Simulation summary

Compound & Case & Method & Remark & Result \\
\hline
amorphous SiO2 with 4.1×10¹⁴ OH/cm² & reaction O-H* + Mo(MeCp)(CO)2(NO) → O-Mo(CO)2(NO)* + MeCpH (Mo(MeCp)(CO)2(NO) = dicarbonyl(methylcyclopentadienyl)(nitrosyl)molybdenum), in-plane cell area 1.45 nm² & HSE06-D3(BJ)//r2SCAN+rVV10 & r2SCAN+rVV10 missed its lab check on barriers; one patch of a glass that a learned potential made; the slab has a lower form & activation barrier (from the adsorbed state) 1.87 eV; transition-state energy (relative to the separated reactants) 0.54 eV \\
Si(100)-(2×1), with one H on each dimer atom & etch step (*Ge)2(*GeH)SiH + HCl(g) → (*Ge)2SiHCl + *GeH2 (HCl breaking the Si-Ge dimer bond; Ge in place of three of the site's Si neighbours), 1.18 nm² cell & HSE06-D3(BJ)//r2SCAN+rVV10 & r2SCAN+rVV10 missed its lab check on barriers & activation barrier (from the adsorbed state) 1.42 eV; transition-state energy (relative to the separated reactants) 1.25 eV; reverse barrier 2.08 eV; overall barrier (largest rise from any state to a later one) 1.42 eV \\